Calculated properties

| Compound | Space group | System | Method | Remark | mh* (harmonic average over directions) [mₑ] |
|---|---|---|---|---|---|
| ordered BaZr0.5Ti0.5O3 | P4/mmm, No. 123 | at 8 GPa | r2SCAN | - | 1.256 |
| NaPF4 | Cmcm, No. 63 | on the lattice of NaBF4 | r2SCAN | - | 2.606 |
| YInN2 | R-3m, No. 166 | - | WC | - | 0.610 |
| ScTaO4 | Cmc21, No. 36 | - | PW91 | doubtful | 1.436 |